DFT results

## Pb₅SSe₃Te(010) surface [#8], 8.7 Å slab
DFT (LDA) results
E_vac − E_VBM: 4.93 eV

## intermetallic TaRhCoZn [#119]
DFT-r2SCAN results
D(E) averaged from about 0.4 eV below to about 0.4 eV above E_F: 0.375 states/eV per atom

## silver gold gallium selenide AgAuGa₂Se₄ [#82]
DFT-HSE06 results
formation energy from the elements: -0.50 eV/atom

## andalusite (Al₂SiO₅), antimony at the silicon position, 1 out of 4
MS2 results
theoretical widest gap in the density of states around E_F: 2.508 eV
theoretical E_LUMO − E_HOMO: 0.616 eV
experiment: undoped Al2SiO5 (andalusite, Pnnm): band gap 9.2 eV (300 K, normal-incidence specular reflectance)

## barium strontium lead selenide Ba₂SrPbSe₄ [#10], neutral selenium monovacancy (next to 3 Ba, 1 Pb and 2 Sr), 32-atom supercell, referenced to the pure elements
DFT-r2SCAN results
formation enthalpy: 4.48 eV

## silver ferrite, (001) surface slab, thickness: approx. 10 Å, indexing: ordered cell, substitution: Cu for outermost Ag
optPBE-vdW results
E_vac − E_F: 4.88 eV

## CaAlGeO4F [C2/c]
TASK results
electron effective mass m*: 0.52 m₀

## SrAl2Te4 [I422]
DFT-HSE06 results
theoretical band-gap energy: 2.19 eV

## titanium selenide Ti₅Se₄ [#87], carbon at the selenium position, 1 out of 12
r²SCAN+rVV10 results
D(E) averaged from about 0.4 eV below to about 0.4 eV above E_F: 0.754 states/eV per atom

## In₇As₂Sb₅ [#1], gallium at the indium position (site 1 of 7), 1 out of 14
PET-OMat-S (machine-learned potential) results
substitutional energy: -0.06 eV

## Sb₈Se₃ [#12], tellurium at the selenium position (3-fold site), 1 out of 9
HSE06+D3(BJ) results
substitutional energy: 0.21 eV

## intermetallic SrZrPd₂(110) surface [#123], 9.6 Å slab
DFT (LDA) results
D(E) averaged from about 0.2 eV below to about 0.2 eV above E_F: 0.707 states/eV per atom

## manganese copper germanide Mn₃Cu₄Ge₂ [#189], (101̄0) facet, 12.0 Å slab
DFT-PBEsol results
E_vac − E_F: 4.39 eV

## intermetallic HfZn₃AlGa₂ [#12]
OFR2 results
formation energy from the elements: -0.18 eV/atom

## intermetallic Y₃Ag₈ [#12]
DFT-PBEsol results
lowest optical phonon frequency at Γ (imaginary shown as negative): 36.70 cm⁻¹

## Ti₂SiGe₃ [#21], neutral silicon monovacancy, 36-atom supercell, referenced to the pure elements
DFT-r2SCAN results
formation enthalpy: 1.82 eV